Calculated properties

When a single Sn-for-B substitution adjacent to adsorbed atomic hydrogen in a monolayer of hexagonal BN in vacuum is calculated with DFT-HSE06 (remark: such sites, shapes and spins missed their lab check), the nearest-neighbor distance of the Sn atom (to N) in the 0 charge state is 2.09 Å, the q_Bader(Sn), charge state 0 is 1.23 e, the nearest-neighbor distance of the H atom (to N) in the 0 charge state is 1.01 Å, the q_Bader(H), charge state 0 is 0.45 e, the N_↑ − N_↓ (q = -1) is 1 Bohr magnetons and the nearest-neighbor distance of the Sn atom (to N) in the -1 charge state is 2.18 Å. We ran DFT-r2SCAN on Sn on Si's site in α-Si3N4 (space group P31c) (on the 6c site with 4 N neighbours at a mean 1.74 Å) and found that its closest tin–nitrogen distance, charge state -2 is 2.14 Å and its distance of the Sn atom from the lattice site, charge -2 is 1.82 Å.